Calculated properties

Task: estimate the MACE-MPA-0 (machine-learned potential) result for hexagonal PbGe in P6_3mc.
Answer: lowest optical phonon frequency at Γ (imaginary shown as negative) 28.68 cm⁻¹

Task: estimate the MACE-MPA-0 (machine-learned potential) result for an atomically thin sheet of IrO2 (iridium(IV) oxide) (+0.5% biaxial strain in its plane).
Answer: lowest optical phonon frequency at Γ (imaginary shown as negative) 382.6 cm⁻¹

Q: What does GGA-PBEsol give for trigonal CaBe2N2 in P-3m1?
A: The lowest optical phonon frequency at Γ (imaginary shown as negative) is 259.8 cm⁻¹, the average electronic part of the relative permittivity is 5.750, the static refractive index n(0) averaged over directions is 2.398 and the optical birefringence (extraordinary minus ordinary) is 0.144.

Task: estimate the GGA-PBE result for monoclinic RbNaH2O2 in Pm (+3% biaxial strain in the (001) plane).
Answer: lowest optical phonon frequency at Γ (imaginary shown as negative) 25.12 cm⁻¹